First-principles data

* Sc5RhPt4 in P4/mmm: r²SCAN R(450 nm) 18 %, R(550 nm) 56 %, R(633 nm) 65 %, R(650 nm) 66 %
* KCuPO4 in Pbca: r2SCAN+U average Bader volume of K 20.8 Å^3, average Bader volume of Cu 11.2 Å^3, average Bader volume of P 2.9 Å^3, average Bader volume of O 16.1 Å^3
* Sc5Sn2Sb2 in Cmce: r²SCAN μ0M 0.065 T, spin polarization at the Fermi level 68 %
* Sc2Ir5Ge in Pbam: r²SCAN average Bader volume of Sc 8.7 Å^3, average Bader volume of Ir 18.0 Å^3, average Bader volume of Ge 12.9 Å^3
* CaRuGe3 in P63/mmc: r²SCAN enthalpy of formation -0.42 eV atom⁻¹
* Ag(AsF6)2 in P-1: r2SCAN+rVV10 net spin moment 0.07 μ_B/atom
* SrPt3P in P4mm: r²SCAN cell volume per atom 18.3 Å3/atom
* Ca6TeSe5 in C2/m: r2SCAN+rVV10 CBM effective mass 0.40 m₀